We ran rev-vdW-DF2 on CCHCH2CCCH2CH2CO* on Ru(0001) and found that its nearest-neighbour C_ads–Ru_surf distance is 1.95 Å, its nearest-neighbour O_ads–Ru_surf distance is 2.15 Å, its r_max(C–C), adsorbate-internal bonds is 1.54 Å and its C–O bond length in the adsorbate is 1.27 Å.